DFT results

Within DFT-r2SCAN, Mg3 P4 Rh7 (C2/m, #12) is found to have a volume of 14.5 A^3/atom.

Al2 Mg1 Y3 (P4/mmm, #123) was studied in DFT-r2SCAN, where its volume equals 24.7 A^3/atom.

C2H20GaNO14S2 (P21, #4) was studied in r2SCAN+rVV10, where its volume equals 8.8 A^3/atom.

Within r2SCAN+rVV10, Fr2LaInCl6 (Fm-3m) is found to have a volume of 38.0 A^3/atom.

Ba1 P2 Pb2 (R-3m, #166) was studied in r2SCAN+rVV10, where its volume equals 29.9 A^3/atom.

Within DFT-r2SCAN, As2 Au1 Cu1 Sr2 (P-6m2, #187) is found to have a volume of 23.7 A^3/atom.

Within DFT-r2SCAN, Al1 Sc6 Sn2 (P-62m, #189) is found to have a volume of 23.5 A^3/atom.

Within DFT-r2SCAN, Hf1 In9 La2 (P4/mmm, #123) is found to have a volume of 25.4 A^3/atom.

Within DFT-r2SCAN, Bi3 Pd13 (Amm2, #38) is found to have a volume of 16.7 A^3/atom.

TiMnCo2Ir2In2 (P-4m2) was studied in DFT-r2SCAN, where its volume equals 14.9 A^3/atom.

BSCl (Pnma) was studied in r2SCAN+rVV10, where its volume equals 17.4 A^3/atom.

B4 Sc1 Zr1 (Immm, #71) was studied in DFT-r2SCAN, where its volume equals 10.2 A^3/atom.

Within r2SCAN+U, CsBaNpBr6 (P-31c) is found to have a volume of 47.2 A^3/atom.

Within DFT-r2SCAN, Fe1 Ge2 Sr1 (P21/m, #11) is found to have a volume of 21.0 A^3/atom.

Hf2ZrSb (Cmcm) was studied in DFT-r2SCAN, where its volume equals 22.5 A^3/atom.

Within r2SCAN+rVV10, Bi2 Ca1 In2 (P63/mmc, #194) is found to have a volume of 33.7 A^3/atom.